When an isolated Cu solute atom in HfTa₅C₅ [C2/m] is calculated with r²SCAN, the dilute heat of solution of Cu is 2.27 eV, the ΔH_sol(Cu) at saturation is 2.27 eV, the Cu-induced volume change per dopant atom is -0.2 Å³ and the enthalpy of solution at saturation relative to that from the pure element is 0.00 eV.
When an isolated Cu solute atom in ZrTi₂C₂ [R3̄m] is calculated with r²SCAN, the dilute heat of solution of Cu is 0.53 eV, the ΔH_sol(Cu) at saturation is 0.90 eV, the Cu-induced volume change per dopant atom is 8.4 Å³ and the enthalpy of solution at saturation relative to that from the pure element is 0.37 eV.
When an isolated Cu solute atom in WC-type ruthenium monoboride is calculated with r²SCAN, the dilute heat of solution of Cu is 2.16 eV, the ΔH_sol(Cu) at saturation is 2.16 eV, the Cu-induced volume change per dopant atom is -0.5 Å³ and the enthalpy of solution at saturation relative to that from the pure element is 0.00 eV.
When an isolated Cu solute atom in Ru₅Rh₄ [I4/mmm] is calculated with r²SCAN, the dilute heat of solution of Cu is 0.51 eV, the ΔH_sol(Cu) at saturation is 0.51 eV, the Cu-induced volume change per dopant atom is -0.9 Å³ and the enthalpy of solution at saturation relative to that from the pure element is 0.00 eV.
When an isolated Cu solute atom in HfTa₅C₆ [C2/m] is calculated with r²SCAN, the dilute heat of solution of Cu is 2.58 eV, the ΔH_sol(Cu) at saturation is 2.58 eV, the Cu-induced volume change per dopant atom is -2.1 Å³ and the enthalpy of solution at saturation relative to that from the pure element is 0.00 eV.
We ran r²SCAN on an isolated Cu solute atom in Ta₃GaC [Cmcm] and found that its dilute heat of solution of Cu is 0.59 eV, its ΔH_sol(Cu) at saturation is 0.65 eV, its Cu-induced volume change per dopant atom is -1.9 Å³ and its enthalpy of solution at saturation relative to that from the pure element is 0.06 eV.
When an isolated Cu solute atom in TaMoN [P4/nmm] is calculated with r²SCAN, the dilute heat of solution of Cu is 1.09 eV, the ΔH_sol(Cu) at saturation is 1.09 eV, the Cu-induced volume change per dopant atom is 0.0 Å³ and the enthalpy of solution at saturation relative to that from the pure element is 0.00 eV.
When an isolated Cu solute atom in Ti₆CN [P3̄1c] is calculated with r²SCAN, the dilute heat of solution of Cu is 1.43 eV, the ΔH_sol(Cu) at saturation is 1.78 eV, the Cu-induced volume change per dopant atom is 9.4 Å³ and the enthalpy of solution at saturation relative to that from the pure element is 0.35 eV.
We ran r²SCAN on a dilute Cu solute in Cr2B [I4/mcm] and found that its dilute heat of solution of Cu is 1.20 eV, its ΔH_sol(Cu) at saturation is 1.20 eV, its Cu-induced volume change per dopant atom is 0.5 Å³ and its enthalpy of solution at saturation relative to that from the pure element is 0.00 eV.
We ran r²SCAN on an isolated Cu solute atom in HfTaC₂ [R3̄m] and found that its dilute heat of solution of Cu is 2.70 eV, its ΔH_sol(Cu) at saturation is 2.70 eV, its Cu-induced volume change per dopant atom is 8.6 Å³ and its enthalpy of solution at saturation relative to that from the pure element is 0.00 eV.
When an isolated Cu solute atom in YZrRu₂ [P4/mmm] is calculated with r²SCAN, the dilute heat of solution of Cu is 0.15 eV, the ΔH_sol(Cu) at saturation is 0.46 eV, the Cu-induced volume change per dopant atom is 1.5 Å³ and the enthalpy of solution at saturation relative to that from the pure element is 0.31 eV.
We ran r²SCAN on a dilute Cu solute in FeCo8 [I4/mmm] and found that its dilute heat of solution of Cu is 0.06 eV, its ΔH_sol(Cu) at saturation is 0.06 eV, its Cu-induced volume change per dopant atom is -0.4 Å³ and its enthalpy of solution at saturation relative to that from the pure element is 0.00 eV.